According to r2SCAN+rVV10 with HSE06 band edges, Al on Zn's site in HgZn3Se4 (space group Pmn21) (site 2a at 0 0.83 0.49, in the growth that favours it most) has a formation energy (charge +1, Fermi level at VBM) of -0.87 eV, a formation energy (charge 0, Fermi level at VBM) of 0.81 eV and a formation energy (charge -1, Fermi level at VBM) of 3.10 eV.

At the DD-RSH-CAM level, interstitial tungsten in alpha-AlF$_3$ (space group R$\bar{3}$c) (remark: further charges may be stable) shows an emission FWHM at 300 K for electron capture in charge state +3 of 1.04 eV.